Computed values

| Crystal | Space group | System | Method | Result |
|---|---|---|---|---|
| Ba2GeSe4 | P21/m, No. 11 | - | r2SCAN and r2SCAN+rVV10 | highest LO frequency of the IR-active modes 303 cm⁻¹ |
| RhSiTe | P21/c | electrons | HSE06 with spin–orbit coupling | Seebeck coefficient (1e+18 cm⁻³ doping, 300 K) -413 μV K⁻¹; Seebeck coefficient (1e+19 cm⁻³ doping, 300 K) -228 μV K⁻¹; Seebeck coefficient (1e+20 cm⁻³ doping, 300 K) -118 μV K⁻¹; Seebeck coefficient (1e+21 cm⁻³ doping, 300 K) -78 μV K⁻¹ |
| Ba3IrO6Sc | R-3c, No. 167 | - | r²SCAN | specific heat at constant volume at 298 K 0.307 J/(g K) |
| AlLa3S7Ti | P63, No. 173 | - | r²SCAN | calculated E_gap 0.22 eV |
| ordered MoSe0.5S1.5 | P3m1, No. 156 | - | r²SCAN | hole Fröhlich coupling constant 0.019; Frohlich parameter (electron) 0.020 |
| GeAsSe | Pnna | holes | r2SCAN with spin–orbit coupling | Seebeck coefficient (1e+18 cm⁻³ doping, 300 K) 684 μV K⁻¹; Seebeck coefficient (1e+19 cm⁻³ doping, 300 K) 486 μV K⁻¹; Seebeck coefficient (1e+20 cm⁻³ doping, 300 K) 290 μV K⁻¹; Seebeck coefficient (1e+21 cm⁻³ doping, 300 K) 106 μV K⁻¹ |
| SrCa5S6 | C2/m | holes | r2SCAN with spin–orbit coupling | peak relaxation-time-normalized power factor at 300 K with S at least 100 μV K⁻¹ in absolute value 9.1 ×10¹⁰ W/(m K² s) |
| AgF5Mg2 | Cmcm, No. 63 | - | r²SCAN | vibrational free energy F_vib at T = 50 K 51 meV atom⁻¹; vibrational free energy F_vib at T = 100 K 49 meV atom⁻¹; vibrational free energy F_vib at T = 200 K 37 meV atom⁻¹; vibrational free energy F_vib at T = 298 K 16 meV atom⁻¹; vibrational free energy F_vib at T = 600 K -87 meV atom⁻¹; vibrational free energy F_vib at T = 1000 K -281 meV atom⁻¹ |
| Ca2CoO6Ti | P21/c, No. 14 | - | r2SCAN+U | average on-site harmonic force constant for calcium 121 N/m; average on-site harmonic force constant for cobalt 474 N/m; average on-site harmonic force constant for titanium 267 N/m; average on-site harmonic force constant for oxygen 187 N/m |
| Ag3P11 | Cm, No. 8 | - | r²SCAN | temperature coefficient of the conduction band edge at 300 K (fixed lattice) -0.24 meV/K; ZPR_c at fixed lattice constants -58 meV; conduction band edge shift at 300 K (fixed lattice) -102 meV |
| MAX-phase niobium gallium carbide | - | 300 K | r²SCAN | percentage ratio of third-order to harmonic forces under classical thermal sampling 13; percentage contribution of four-phonon processes to the scattering of heat-carrying phonons 5; percentage of lattice thermal conductivity from wave-like tunnelling 1 |
| HgO7P2Pd | C2/c, No. 15 | - | r²SCAN | rms vibrational amplitude of Hg in the a direction at 298 K 0.104 Å; √⟨u_b²⟩ of Hg at 298 K 0.142 Å; r.m.s. amplitude of thermal vibration of Hg along the c-axis at T = 298 K 0.111 Å; rms vibrational amplitude of Pd in the a direction at 298 K 0.089 Å; √⟨u_b²⟩ of Pd at 298 K 0.108 Å; r.m.s. amplitude of thermal vibration of Pd along the c-axis at T = 298 K 0.095 Å |